Calculated properties

r2SCAN gives WCo8 (space group I4/mmm, #139) a volume of 11 Å³/atom.

r2SCAN predicts that TlCrPuO6 (space group P-31c, #163) has a volume of 13 Å³/atom.

r²SCAN+rVV10 predicts that Ba3LaY2Te6 (space group C2/m, #12) has a volume of 36 Å³/atom.

r2SCAN gives Sc5Te3 (space group P6_3/mcm, #193) a volume of 23 Å³/atom.

r²SCAN+rVV10 predicts that Pd3AuTe8 (space group C2/m, #12) has a volume of 25 Å³/atom.

r2SCAN gives Y2Sc3Ru2 (space group C2/m) a volume of 23 Å³/atom.

r²SCAN+rVV10 gives K3Sn2Br7 (space group I4/mmm, #139) a volume of 38 Å³/atom.

r2SCAN predicts that Ti5Rh6Ga (space group Immm, #71) has a volume of 14 Å³/atom.

r2SCAN predicts that SrSiH6 (space group R-3m, #166) has a volume of 10 Å³/atom.

r2SCAN gives Sc2Ir3Ga (space group P6_3/mmc, #194) a volume of 16 Å³/atom.

r2SCAN predicts that ScHf2N2 (space group Immm) has a volume of 14 Å³/atom.

r²SCAN+rVV10 gives Ba3La2UAs6 (space group C2/m, #12) a volume of 31 Å³/atom.

r²SCAN+rVV10 gives PdIr3Se8 (space group C2/m) a volume of 20 Å³/atom.

r2SCAN gives Ca3Ni3Al (space group Cmcm, #63) a volume of 20 Å³/atom.

r²SCAN+U gives CaV2(PO4)3 (space group C2, #5) a volume of 13 Å³/atom.

r2SCAN predicts that PdAgZn2 (space group Fm-3m, #225) has a volume of 15 Å³/atom.

r2SCAN predicts that Zr4Bi3 (space group I-43d) has a volume of 25 Å³/atom.

r2SCAN gives LaGa2AlS6 (space group C2/c) a volume of 24 Å³/atom.

r2SCAN predicts that Ag2Zn (space group P-3m1, #164) has a volume of 16 Å³/atom.

r2SCAN gives CaLa2Ta2N6 (space group I4/mmm) a volume of 15 Å³/atom.

r²SCAN+rVV10 gives RbCaPS4 (space group P2_1/m, #11) a volume of 25 Å³/atom.

r2SCAN predicts that MgZnRhO4 (space group Imma, #74) has a volume of 11 Å³/atom.

r²SCAN+rVV10 predicts that Cs3HgCl5 (space group I4/mcm, #140) has a volume of 34 Å³/atom.

r2SCAN gives La2Pd2GeSb (space group P-6m2, #187) a volume of 25 Å³/atom.

r2SCAN gives Sr2ScGeS5 (space group Cmc2_1, #36) a volume of 23 Å³/atom.

r2SCAN predicts that V2NiPd (space group P4/mmm, #123) has a volume of 13 Å³/atom.

r2SCAN predicts that VMn2Pd9 (space group P4/mmm, #123) has a volume of 15 Å³/atom.

r²SCAN+rVV10 predicts that LiBa2Pd4Bi3 (space group P-4m2, #115) has a volume of 25 Å³/atom.

r²SCAN+rVV10 gives Ba4PNI2 (space group P2/m, #10) a volume of 36 Å³/atom.

r²SCAN+rVV10 gives Rb2Tb2PuS6 (space group C2/m, #12) a volume of 29 Å³/atom.

r2SCAN predicts that SrIr3Si2 (space group Imma, #74) has a volume of 17 Å³/atom.

r²SCAN+rVV10 predicts that RbMg2Cl5 (space group Cmcm) has a volume of 24 Å³/atom.